Calculated properties

Compound; Symmetry; Method; Cell volume per atom [Å³/atom]
carbon diselenide; Cmce; HSE06+D3; 32.9
CoNi₂Si₃; P4/mmm; r2SCAN; 10.7
CoPdSn₂; P-3m1; r2SCAN; 18.4
SrPbGe2O6; Fm-3m; HSE06; 11.1